Compound	Symmetry	Case	Method	Remark	Isotropic part of the ¹³⁹La hyperfine tensor [MHz]	¹³⁹La dipolar hyperfine term A_dip (A∥ = A_iso + 2A_dip) [MHz]
hexagonal La2O3	P-3m1	F incorporated on the O sublattice complexed with Al incorporated on the La sublattice, charge 0, spin 1/2, on the O site with 6 La at a mean 2.73 Å, about C1 symmetry, nucleus: La with 6 O at 2.34 to 2.94 Å and 1 F at 2.72 Å, with the most spin	r²SCAN on HSE06 geometries	the cell is far too small for this state; the isotropic part lacks core polarization	61.8	8.99